* tetragonal K2O (No. 136): MN15-L electron effective mass 0.35 m0
* trigonal Mg6Ca3Sb2NAs3 (No. 157): DFT-PBEsol electron effective mass 0.16 m0
* triclinic Pb5SiO8 (No. 2): LAK (remark: doubtful) electron effective mass 1.42 m0
* triclinic BiScTe3 (No. 2): DFT-r2SCAN electron effective mass 0.84 m0
* monoclinic TiZrSr2O6 (No. 12): DFT-PBEsol electron effective mass 0.70 m0
* Bi2Te3 (P-3m1), +2% biaxial strain in the (0001) plane, other dimensions held: GLLB-SC electron effective mass 0.15 m0 [measured: unstrained Bi2Te3 (tetradymite, R-3m): electron mass 0.58 m_e (density-of-states)]
* tetragonal NbTaSr2N2O4 (No. 100): DFT-PBEsol (remark: doubtful) electron effective mass 0.52 m0
* Pb3CdSeTe3 (Cm), +1% biaxial strain in the (001) plane: DFT-PBEsol electron effective mass 0.16 m0
* monoclinic Cu2Na4I5Cl (No. 12): DFT-HSE06 electron effective mass 0.27 m0
* orthorhombic CdNa2Br4 (No. 65), -2.25% [001] uniaxial strain: DFT-PBEsol electron effective mass 0.35 m0
* trigonal CdPb5S3Te3 (No. 156): DFT-PBEsol (remark: doubtful: the gap is so narrow that the bands may be inverted) electron effective mass 0.18 m0
* CdAlNO (Pmc21): DFT-r2SCAN electron effective mass 0.24 m0
* rhombohedral Ag3Rb2CsAs2 (No. 166), under biaxial strain of -1.5% in the (0001) plane: DFT-HSE06 electron effective mass 0.33 m0
* Cs2TiClBr5 (I4mm): DFT-HSE06 (remark: doubtful) electron effective mass 2.31 m0
* orthorhombic HfSiO4 (No. 65): DFT-PBEsol electron effective mass 0.53 m0
* rhombohedral VAl3O7 (No. 160), in the Ga3VO7 lattice: DFT-HSE06 (remark: doubtful) electron effective mass 5.03 m0